Simulation summary

HISS run on Zn_Si near the a-SiO₂/a-InGaZnO₄ interface (model 2), layer: amorphous SiO₂, distance from interface 2: 0.9 Å, bonded atoms: 4 O (remark: one site in one model; includes a wider rearrangement of the stack; not converged with the cell's size; the same calculation in HSE06 missed its lab check) finished: -1/-2 CTL referenced to the VBM of amorphous InGaZnO₄ = 1.68 eV
hybrid DFT (HSE06) run on interstitial-type O defect near the boundary of non-crystalline HfO₂ on non-crystalline InGaZnO₄, 0.7 Å from interface 1 on the a-InGaZnO₄ side, q = +1: 1 In + 1 O neighbours, q = -2: 1 Ga + 1 In + 1 Zn neighbours (remark: one site in one model; one charge is only metastable; the glass itself may hold the carrier; the defect moves or rebonds away from this site; its depth differs with its charge; this method missed its lab check) finished: 0/-1 CTL referenced to the VBM of amorphous InGaZnO₄ = 2.81 eV, thermodynamic transition level (0/-1), energy below the conduction band minimum of amorphous InGaZnO₄ = -0.18 eV, 0/-1 CTL referenced to the VBM of amorphous HfO₂ = 2.54 eV, thermodynamic transition level (0/-1), energy below the conduction band minimum of amorphous HfO₂ = 3.01 eV
hybrid DFT (HSE06) run on N_O with added H near the a-Al₂O₃/a-InGaZnO₄ interface, 6.5 Å from interface 1 on the amorphous InGaZnO₄ side (remark: one site in one model; a metastable level; the glass itself may hold the carrier; the passivant doesn't stay bonded at the defect; includes a wider rearrangement of the stack; an unsure charge correction; its depth differs with its charge; this method missed its lab check) finished: +6/+5 CTL referenced to the VBM of amorphous InGaZnO₄ = 2.27 eV, +5/+4 CTL referenced to the VBM of amorphous InGaZnO₄ = 1.94 eV